Calculated properties

| formula | space group | functional | magnetic moment [μB per atom] |
|---|---|---|---|
| Mn₆Ru₂C | I4/mmm | r2SCAN | 0.66 |
| Ga7Ge2 | P2/m | r2SCAN | 0.00 |
| (SCl3)(ICl4) | P21/c | HSE06+D3 | 0.00 |
| MgBeW₂N₄ | R3m | r2SCAN | 0.00 |
| Ga₂Te | I4₁/amd | r2SCAN+rVV10 | 0.00 |
| Mg₂CoSe₃ | Cmc2₁ | r2SCAN | 0.00 |
| MnRu | P-6m2 | r2SCAN | 0.00 |
| Bi₂GeS₅ | P-1 | r2SCAN+rVV10 | 0.00 |